The neutral point defect V_Al (site 2 of 2) in BaAl₄O₇ (C2/c, No. 15) (48-atom cell, from the pure elements) was studied in HSE06 hybrid DFT, where its E_f equals 13.44 eV.
Within DFT (PBEsol), the neutral point defect V_Tl (5-fold site) in Tl₄ZrTe₄ (C2/m, No. 12) (27-atom cell) is found to have a calculated largest gap near EF of 0.300 eV and a calculated HOMO-LUMO gap of 0.000 eV.
Hf substituting for Ta in ScTaFe4 (F-43m) (1 in 4) was studied in AM05 (remark: doubtful), where its net magnetic moment of the simulation cell (spin only) equals 25.69 μB.
Within r2SCAN meta-GGA, a (010)-oriented BaSr₂RhO₅ surface (Immm, No. 71) (5.9 Å film) is found to have a total magnetic moment per atom of 0.11 μB/atom.